{"compound": "otherwise bare Si0.5Ge0.5(001)-2×1 surface, biaxially strained by −2.0% to match the in-plane lattice of Si", "system": "reaction H* + H* → H2(g) (recombinative desorption) at the two atoms of one dimer (Si-H and Ge-H), 2.36 nm² cell", "method": "transition-state theory on rev-vdW-DF2//r2SCAN+rVV10", "remark": "r2SCAN+rVV10 missed its lab check on barriers; a higher saddle may lie on the way; one random arrangement of the alloy; other bonds change too; the reference surface relaxed to a lower form; the surface rearranged as it relaxed", "common logarithm of the reaction rate constant over the barrier (s⁻¹) at T = 400 °C": 0.1, "common logarithm of the reaction rate constant over the barrier (s⁻¹) at T = 600 °C": 3.2, "common logarithm of the reaction rate constant over the barrier (s⁻¹) at T = 800 °C": 5.2, "common logarithm of the reaction rate constant over the barrier (s⁻¹) at T = 1000 °C": 6.5}